niobium diselenide, two-dimensional (2D) nanosheet; GFN1-xTB (tight binding); lowest optical-branch frequency at the BZ center (negative for an imaginary mode): 111.0 cm⁻¹
MgZn3O4 [P3m1], +0.5% biaxial strain in the (0001) plane; DFT (PBE); lowest optical-branch frequency at the BZ center (negative for an imaginary mode): 71.43 cm⁻¹
Al-Co-Cu compound Al₂CoCu [P4/mmm]; r2SCAN meta-GGA; lowest optical-branch frequency at the BZ center (negative for an imaginary mode): 157.4 cm⁻¹
barium strontium zirconium oxide BaSr₂Zr₃O₉ [Cmmm]; rigid-ion Morse (force field); lowest optical-branch frequency at the BZ center (negative for an imaginary mode): 70.98 cm⁻¹
NiAuCuAl [F-43m]; PET-OMat-S (machine-learned potential); lowest optical-branch frequency at the BZ center (negative for an imaginary mode): 127.5 cm⁻¹
Pb₈SSe₄Te₃ [P3m1]; PET-OMat-S (machine-learned potential); lowest optical-branch frequency at the BZ center (negative for an imaginary mode): 13.84 cm⁻¹
FeCl2 [P42/mnm]; DFT (PBE) (remark: not the ground state); lowest optical-branch frequency at the BZ center (negative for an imaginary mode): 10.13 cm⁻¹
RuCuAl4 [Cmmm]; DFT (PBEsol); lowest optical-branch frequency at the BZ center (negative for an imaginary mode): -62.18 cm⁻¹
In2Ga3N5 [R3m]; MACE-MPA-0 (machine-learned potential); lowest optical-branch frequency at the BZ center (negative for an imaginary mode): 56.51 cm⁻¹
VBO3 [R-3c], on the lattice of CrBO3; DFT (PBEsol); lowest optical-branch frequency at the BZ center (negative for an imaginary mode): 247.7 cm⁻¹
Cu-Co compound Cu₇Co [Pmmm]; PET-OMat-S (machine-learned potential); lowest optical-branch frequency at the BZ center (negative for an imaginary mode): 59.19 cm⁻¹
mercury tin selenide Hg₄SnSe₅ [I4/mmm]; PET-OMat-S (machine-learned potential); lowest optical-branch frequency at the BZ center (negative for an imaginary mode): 21.36 cm⁻¹
CNb₂O [P3m1]; DFT (PBE); lowest optical-branch frequency at the BZ center (negative for an imaginary mode): 127.2 cm⁻¹
Ta-Sn compound TaSn [P6₃/mmc]; rev-vdW-DF2; lowest optical-branch frequency at the BZ center (negative for an imaginary mode): -43.17 cm⁻¹
AlBInN₃ [P3m1]; PET-OMat-S (machine-learned potential); lowest optical-branch frequency at the BZ center (negative for an imaginary mode): -62.42 cm⁻¹
gallium aluminum nitride Ga₃Al₅N₈ [Pm]; r2SCAN meta-GGA; lowest optical-branch frequency at the BZ center (negative for an imaginary mode): 127.0 cm⁻¹; average high-frequency dielectric constant: 4.615; long-wavelength refractive index n_∞ averaged over polarisation directions: 2.148
magnesium cadmium zinc sulfide Mg₂CdZn₂S₅ [R3m]; MACE-MPA-0 (machine-learned potential); lowest optical-branch frequency at the BZ center (negative for an imaginary mode): 34.77 cm⁻¹
Ni2MoWSi8 [C222]; MACE-MPA-0 (machine-learned potential) (remark: doubtful: it relaxed to a cell whose proportions differ from the given one's by over 8%); lowest optical-branch frequency at the BZ center (negative for an imaginary mode): -53.15 cm⁻¹
tantalum niobium phosphide TaNb₃P₄ [Pmm2]; MACE-MPA-0+D3(BJ) (machine-learned potential); lowest optical-branch frequency at the BZ center (negative for an imaginary mode): 87.37 cm⁻¹
As₂Ga₅P₂Sb [Cm]; PET-OMAD-S+D3(BJ) (machine-learned potential); lowest optical-branch frequency at the BZ center (negative for an imaginary mode): 53.63 cm⁻¹
Cd₂Se₃TeZn₂ [Pmm2], shear strain of +3.6% between the [001] and [010] directions; Stillinger-Weber (force field); lowest optical-branch frequency at the BZ center (negative for an imaginary mode): 64.87 cm⁻¹
Ge₂NbSb [R3m]; MACE-MPA-0 (machine-learned potential); lowest optical-branch frequency at the BZ center (negative for an imaginary mode): 70.65 cm⁻¹
Ni-Sn-Bi compound Ni₃SnBi [P-6m2]; DFT-LDA; lowest optical-branch frequency at the BZ center (negative for an imaginary mode): 75.26 cm⁻¹
Hf₂O₈PbSi [I-4m2]; MACE-MPA-0 (machine-learned potential); lowest optical-branch frequency at the BZ center (negative for an imaginary mode): -45.12 cm⁻¹
MgHgS2 [P4/mmm]; PET-OMat-S (machine-learned potential); lowest optical-branch frequency at the BZ center (negative for an imaginary mode): 64.99 cm⁻¹
TiNbCo4 [F-43m]; PET-OMat-S (machine-learned potential); lowest optical-branch frequency at the BZ center (negative for an imaginary mode): 34.97 cm⁻¹
molybdenum ditelluride, two-dimensional (2D) nanosheet, ε_biax = +2.4% in plane; Stillinger-Weber (force field); lowest optical-branch frequency at the BZ center (negative for an imaginary mode): 117.0 cm⁻¹
omega-phase zirconium; DFT (PBEsol); lowest optical-branch frequency at the BZ center (negative for an imaginary mode): 67.63 cm⁻¹
CdPbSSe [Pmm2]; PET-OMat-S (machine-learned potential); lowest optical-branch frequency at the BZ center (negative for an imaginary mode): 32.11 cm⁻¹
AsB₃P₂ [I-4m2], +0.5% strain applied along the [100] axis; r2SCAN meta-GGA; lowest optical-branch frequency at the BZ center (negative for an imaginary mode): 220.6 cm⁻¹
CdInAlO4 [R3m], -0.5% uniaxial strain along [0001]; MACE-MPA-0 (machine-learned potential); lowest optical-branch frequency at the BZ center (negative for an imaginary mode): 71.95 cm⁻¹
C [Fd-3m], +1% biaxial strain in the (111) plane; r2SCAN+D3(BJ); lowest optical-branch frequency at the BZ center (negative for an imaginary mode): 1297 cm⁻¹